DFT results

| Compound | Space group | Functional | Result |
|---|---|---|---|
| WSr2O5 | C2/c | PBEsol | mean atomic volume 14 A^3/atom |
| PbNiPtCd | F-43m | r2SCAN | volumetric mass density 13.56 g/cm^3; ⟨dNN⟩ 2.836 Å; a 6.548 Å; average distance from the Pt site to its 8 nearest neighbors 2.836 Å |
| IrLiRb2Br6 | P-3m1 | r2SCAN | theoretical band gap Eg 2.0 eV |
| Sc2HfCu | P4/mmm | MACE-MPA-0 (machine-learned potential) | C44 52.09 GPa; polycrystalline Poisson's ratio ν (Hill average) 0.264; longitudinal wave speed cL in a polycrystal 4.378 km/s; transverse wave speed cT in a polycrystalline solid 2.481 km/s; Debye characteristic temperature from elastic data 302.8 K |